Computed values

Task: estimate the r²SCAN+rVV10 result for Na2BaO2 (P-3m1).
Answer: net spin moment 0.00 Bohr magnetons per atom

Q: What does HSE06+D3 give for Nd2SeS2 (Pnma)?
A: The volume per atom is 23.5 A^3/atom.